First-principles data

At the r²SCAN level, interstitial H near the interface of nitrided SiO2 on Si0.75Ge0.25(110) strained to Si (9.5 Å from interface 1 inside Si0.75Ge0.25, charge-dependent bonding: 2 Si at +1, 1 Si at -1) (remark: one site in one model; the same calculation in HSE06 missed its lab check) shows a trap energy E_T − E_V for the +1/-1 transition, with respect to the Si0.75Ge0.25 valence band of 0.30 eV. At the HISS level, interstitial H near the interface of HfO2/SiO2 on Si0.75Ge0.25(001) strained to Si (1.3 Å into the amorphous SiO2 from interface 1, the upper (001) face of Si0.75Ge0.25 against SiO2, bonded to 1 Si at charge +1, bonded to 1 Si at charge -1) (remark: one site in one model; a metastable level in HSE06; its rebonding leaves an atom further out short of a bond; the same calculation in HSE06 missed its lab check) shows a trap energy E_T − E_V for the 0/-1 transition, with respect to the Si0.75Ge0.25 valence band of 0.01 eV.